We ran HSE06 hybrid DFT on a thin (100)-oriented layer of V₂WSi₂ (thickness ≈ 10 Å, indices referred to the ordered cell, Ta substituted for the outermost V) and found that its electronic density of states near the Fermi level (within about 0.2 eV) is 0.363 states/eV per atom.